Formula & Space group & System & Theory & Electronic DOS in a window of about ±0.2 eV centered on the Fermi energy [states/eV per atom] \\
\hline
Ta2NbGe3Si3 & C2 & (001) surface, 20.1 Å film & PBE & 0.582 \\
NbZr & #11 & (001)-oriented surface, 11.3 Å slab & PBEsol & 1.354 \\